Calculated properties

crystal & space group & theory & remark & excess enthalpy over a mechanical mixture of P-4m2 Au2AgIn2Sn and P-4m2 Cu2AgIn2Sn [meV/atom] \\
\hline
Cu3AuAg2In4Sn2 & Fmm2 & r²SCAN+SOC & doubtful: it includes the strain energy of another functional's geometry & 1.551 \\